| Crystal | System | Method | Remark | Result |
|---|---|---|---|---|
| Si–N scission by HF₂⁻(aq) at SiF₂-NH in cyclo-SiF₂NH(SiH₂NH)₂ (Si3N4 cluster model) | 3 further explicit waters, etchant at 1 mol/L, associative path | r²SCAN-D4/SMD//B3LYP-D4 | this method missed its lab check | ΔG of the reactant complex vs. separated reactants (25 °C) 23.1 kJ/mol; relative Gibbs energy of TS1 (Si-F bond forming and H transfer, 25 °C, separated reactants taken as zero) 40.6 kJ/mol; free energy of intermediate 1 (adduct) at 25 °C with respect to the separated reactants 11.2 kJ/mol; ΔG‡ of TS2 (Si–O bond making with H transfer, 25 °C) measured from the separated reactants 54.5 kJ/mol; ΔG of the second intermediate vs. separated reactants (adduct, 25 °C) -9.9 kJ/mol; ΔG(isolated reactants → TS3) at 25 °C with Si-N bond breaking and H transfer in TS3 2.3 kJ/mol |
| Si-N cleavage reaction in the SiN_x wet etch by aqueous HF (model cluster Si(NH₂)₃-NHSi(OH)₃) | 3 further explicit waters, etchant at 1 mol/L, associative path | LC-ωPBE-D3(BJ)/SMD//B3LYP-D4 | this method missed its lab check | ΔG of the reactant complex vs. separated reactants (25 °C) -16.0 kJ/mol; ΔG‡(TS1) vs. separated reactants (Si–F formation, 25 °C) 5.7 kJ/mol; free energy of intermediate 1 (adduct) at 25 °C with respect to the separated reactants -46.2 kJ/mol; TS2 free energy referenced to the free reactants (H-transfer step, T = 25 °C) -10.4 kJ/mol; ΔG of the second intermediate vs. separated reactants (adduct, 25 °C) -34.9 kJ/mol; Gibbs free energy of TS3 (H transfer) relative to the separated reactants at 25 °C -11.3 kJ/mol |
| aqueous cleavage of the Ge-O bond of GeH2(SiH3)-OH (a cluster model of SiGe) by OH⁻ | 3 further explicit waters, etchant at 1 mol/L, associative path | LC-ωPBE-D3(BJ)/SMD//B3LYP-D4 | this method missed its lab check | ΔG of the reactant complex vs. separated reactants (25 °C) 16.5 kJ/mol; relative Gibbs energy of TS1 (Ge-O bond forming and H transfer, 25 °C, separated reactants taken as zero) 43.9 kJ/mol; Gibbs free energy of the intermediate (adduct) relative to the separated reactants at 25 °C 38.3 kJ/mol; Gibbs free energy ΔG at 25 °C of the second transition state, in which the Ge–O bond breaks and H is transferred, referenced to infinitely separated reactants 42.9 kJ/mol; relative Gibbs energy of the post-reaction complex (25 °C, separated reactants as zero) 19.8 kJ/mol |
| the aqueous oxidation of the Si-Sn bond of SiH3-SnH3 (a cluster model of SiGeSn) by peracetic acid | 3 further explicit waters, etchant at 1 mol/L, one-step oxidation | ωB97M-V/C-PCM//B3LYP-D4 | this method missed its lab check | ΔG of the reactant complex vs. separated reactants (25 °C) 34.5 kJ/mol; Gibbs energy of the transition state relative to the separated reactants (Si-O forms, Sn-O forms, Si-Sn breaks, O-O breaks and 2 H transfers, 25 °C) 117.1 kJ/mol; relative Gibbs energy of the post-reaction complex (25 °C, separated reactants as zero) -392.7 kJ/mol |
| aqueous cleavage of the Si-N bond of SiCl(OH)2-NHSiH3 (a cluster model of nitride with leftover Cl) by water (helped by H3PO4) | 3 further explicit waters, etchant at 1 mol/L, associative path | ωB97M-V/C-PCM//B3LYP-D4 | this method missed its lab check | ΔG of the reactant complex vs. separated reactants (25 °C) 15.5 kJ/mol; ΔG‡(TS1) vs. separated reactants (Si–O formation, 25 °C) 41.9 kJ/mol; free energy of intermediate 1 (adduct) at 25 °C with respect to the separated reactants 33.3 kJ/mol; ΔG(TS2, 2 H transfers) vs. separated reactants at 25 °C 48.5 kJ/mol; ΔG of the second intermediate vs. separated reactants (adduct, 25 °C) -3.0 kJ/mol; Gibbs free energy of TS3 (Si-N bond cleavage) relative to the separated reactants at 25 °C 14.5 kJ/mol |
| Si-N cleavage reaction in the SiN_x wet etch by aqueous HCl (model cluster Si(NHSiH₃)₃-NH₂) | 3 further explicit waters, etchant at 1 mol/L, its parts already together, associative path | LC-ωPBE-D3(BJ)/SMD//B3LYP-D4 | this method missed its lab check | ΔG of the reactant complex vs. separated reactants (25 °C) -38.3 kJ/mol; ΔG‡(TS1) vs. separated reactants (Si–Cl formation, 25 °C) 10.6 kJ/mol; Gibbs free energy of the intermediate (adduct) relative to the separated reactants at 25 °C -5.2 kJ/mol; free energy of the second transition state (Si–N bond breaking) relative to the isolated reactants at 25 °C 21.9 kJ/mol; relative Gibbs energy of the post-reaction complex (25 °C, separated reactants as zero) -4.4 kJ/mol |
| Ge–H bond-breaking reaction of SiGe with HF in aqueous media (cluster model: GeH(SiH₃)(OH)–H) | 3 further explicit waters, etchant at 1 mol/L, associative path | PBE0-D3(BJ)/SMD//B3LYP-D4 | this method missed its lab check | ΔG of the reactant complex vs. separated reactants (25 °C) 14.2 kJ/mol; Gibbs energy change at 25 °C on going from the separated reactants to transition state 1 (Ge-F formation accompanied by 4 H transfers) 61.9 kJ/mol; Gibbs free energy of the intermediate (adduct) relative to the separated reactants at 25 °C 15.7 kJ/mol; G_TS2 − ΣG(isolated reactants) at 25 °C (cleavage of the Ge–H bond accompanied by 4 H transfers) 118.5 kJ/mol; relative Gibbs energy of the post-reaction complex (25 °C, separated reactants as zero) -1.4 kJ/mol |
| aqueous cleavage of the Si-H bond of Si(BH3⁻)(SiH3)(OH)-H (a cluster model of silicon with boron) by HF2⁻ | 3 further explicit waters, etchant at 1 mol/L, direct path with no adduct | r²SCAN-D4/SMD//B3LYP-D4 | this method missed its lab check; continuum solvation is poor at so high a charge | ΔG of the reactant complex vs. separated reactants (25 °C) 19.1 kJ/mol; ΔG‡ vs. separated reactants (Si–F formation, Si–H cleavage, H transfer, 25 °C) 87.1 kJ/mol; relative Gibbs energy of the post-reaction complex (25 °C, separated reactants as zero) -67.8 kJ/mol |
| Zn-O cleavage step in wet etching of In, Ga, Zn or Sn oxide (e.g. IGZO or ITO) with aqueous H₃PO₄ (cluster model Zn(OH)(H₂O)₂-OGa(OH)₂(H₂O)) | 3 further explicit waters, etchant at 1 mol/L, a path on which the metal first binds the new group | ωB97M-V/C-PCM//B3LYP-D4 | this method missed its lab check; includes the metal's uptake of water; the metal may hold too few waters; forms with a further bridge, which can be much lower, were left out | ΔG of the reactant complex vs. separated reactants (25 °C) -44.9 kJ/mol; ΔG‡(TS1) vs. separated reactants (Zn–O formation, 25 °C) -41.0 kJ/mol; Gibbs free energy of the intermediate (bond intact, new non-water ligand on the metal) relative to the separated reactants at 25 °C -68.1 kJ/mol; free energy of the second transition state (Zn–O bond breaking) relative to the isolated reactants at 25 °C -52.1 kJ/mol; relative Gibbs energy of the post-reaction complex (25 °C, separated reactants as zero) -47.4 kJ/mol |
| Sn–O bond cleavage in Sn(OH)₃-OSn(OH)₃ (a cluster model of SnO₂) by Cl⁻ in aqueous solution | 3 further explicit waters, etchant at 1 mol/L, a path on which the metal first binds the new group | PBE0-D3(BJ)/SMD//B3LYP-D4 | this method missed its lab check; includes the metal's uptake of water; the metal may hold too few waters; forms with a further bridge, which can be much lower, were left out | ΔG of the reactant complex vs. separated reactants (25 °C) -69.0 kJ/mol; ΔG‡(TS1) vs. separated reactants (Sn–Cl formation, 25 °C) -43.7 kJ/mol; Gibbs free energy of the intermediate (bond intact, new non-water ligand on the metal) relative to the separated reactants at 25 °C -94.1 kJ/mol; free energy of the second transition state (Sn–O bond breaking) relative to the isolated reactants at 25 °C -53.0 kJ/mol; relative Gibbs energy of the post-reaction complex (25 °C, separated reactants as zero) -60.1 kJ/mol |
| aqueous cleavage of the Si-Si bond of SiH2(OH)-SiH2CH3 (a cluster model of carbon-doped silicon) by HF | 3 further explicit waters, etchant at 1 mol/L, associative path | PBE0-D3(BJ)/SMD//B3LYP-D4 | this method missed its lab check | ΔG of the reactant complex vs. separated reactants (25 °C) 15.8 kJ/mol; Gibbs free energy of the intermediate (adduct) relative to the separated reactants at 25 °C 62.2 kJ/mol; G_TS2 − ΣG(isolated reactants) at 25 °C (cleavage of the Si–Si bond and transfer of H) 102.9 kJ/mol; relative Gibbs energy of the post-reaction complex (25 °C, separated reactants as zero) -83.2 kJ/mol |
| H₂SO₄-promoted aqueous-phase hydrolysis of the Si-O linkage in the Si(OH)₂F-OSi(OH)₃ cluster representing SiO₂ | 3 further explicit waters, etchant at 1 mol/L, its parts already together, associative path | ωB97M-V/C-PCM//B3LYP-D4 | this method missed its lab check | ΔG of the reactant complex vs. separated reactants (25 °C) -0.4 kJ/mol; ΔG‡(TS1) vs. separated reactants (Si–O formation, 25 °C) 47.8 kJ/mol; free energy of intermediate 1 (adduct) at 25 °C with respect to the separated reactants 39.5 kJ/mol; TS2 free energy referenced to the free reactants (H-transfer step, T = 25 °C) 65.5 kJ/mol; ΔG of the second intermediate vs. separated reactants (adduct, 25 °C) 51.7 kJ/mol; Gibbs free energy of TS3 (H transfer) relative to the separated reactants at 25 °C 65.2 kJ/mol |
| aqueous cleavage of the Si-F bond of Si(OH)3-F by water (helped by NH4⁺) | 3 further explicit waters, etchant at 1 mol/L, associative path | ωB97M-V/C-PCM//B3LYP-D4 | this method missed its lab check | ΔG of the reactant complex vs. separated reactants (25 °C) 16.5 kJ/mol; ΔG‡(TS1) vs. separated reactants (Si–O formation, 25 °C) 45.6 kJ/mol; free energy of intermediate 1 (adduct) at 25 °C with respect to the separated reactants 41.5 kJ/mol; ΔG of the second intermediate vs. separated reactants (adduct, 25 °C) 55.3 kJ/mol; ΔG‡(TS3) relative to separated reactants (Si–F scission + 2 H transfers, 25 °C) 84.7 kJ/mol; relative Gibbs energy of the post-reaction complex (25 °C, separated reactants as zero) 42.8 kJ/mol |
| the aqueous cleavage of the Si-O bond of SiF3-OSi(CH3)3 (a cluster model of a silylated oxide or low-k film) by acid hydrolysis with H3O⁺ | 3 further explicit waters, etchant at 1 mol/L, associative path | ωB97M-V/SMD//B3LYP-D4 | this method missed its lab check | ΔG of the reactant complex vs. separated reactants (25 °C) 39.0 kJ/mol; free energy of intermediate 1 (adduct) at 25 °C with respect to the separated reactants 55.7 kJ/mol; TS2 free energy referenced to the free reactants (H-transfer step, T = 25 °C) 75.6 kJ/mol; ΔG of the second intermediate vs. separated reactants (adduct, 25 °C) 66.3 kJ/mol; Gibbs free energy of TS3 (H transfer) relative to the separated reactants at 25 °C 67.5 kJ/mol; relative Gibbs energy of the post-reaction complex (25 °C, separated reactants as zero) 58.6 kJ/mol |
| scission of the Si-N bond of Si(NH₂)₃-NHSi(NH₂)₃ (a Si3N4 model cluster) by HF₂⁻ in aqueous solution | 3 further explicit waters, etchant at 1 mol/L, associative path | r²SCAN-D4/SMD//B3LYP-D4 | this method missed its lab check | ΔG of the reactant complex vs. separated reactants (25 °C) -0.5 kJ/mol; ΔG‡(TS1) vs. separated reactants (Si–F formation, 25 °C) 18.8 kJ/mol; free energy of intermediate 1 (adduct) at 25 °C with respect to the separated reactants -35.9 kJ/mol; ΔG of the second intermediate vs. separated reactants (adduct, 25 °C) 12.0 kJ/mol; Gibbs free energy of TS3 (H transfer) relative to the separated reactants at 25 °C 10.7 kJ/mol; ΔG(separated reactants → adduct IM3) at 25 °C -8.7 kJ/mol |
| oxidative attack of H₂O₂ on the Ge–Te bond of the GeH₂(OH)–TeGeH₃ cluster model of GeTe in water | 3 further explicit waters, etchant at 1 mol/L, multistep oxidation | r²SCAN-D4/SMD//B3LYP-D4 | this method missed its lab check | ΔG of the reactant complex vs. separated reactants (25 °C) 17.3 kJ/mol; Gibbs energy of the first transition state relative to the separated reactants (Te-O forms, O-O breaks and H transfer, 25 °C) 55.4 kJ/mol; Gibbs energy of the first intermediate relative to the separated reactants (with the bond whole after the oxidant has split, 25 °C) -127.8 kJ/mol; Gibbs energy of the second intermediate relative to the separated reactants (with the bond whole after the oxidant has split, 25 °C) -158.9 kJ/mol; Gibbs energy ΔG at 25 °C of the third TS referenced to the separated reactants (Te–O bond formation accompanied by 2 hydrogen transfers) -139.1 kJ/mol; Gibbs energy of the third intermediate relative to the separated reactants (with the bond whole after the oxidant has split, 25 °C) -150.7 kJ/mol |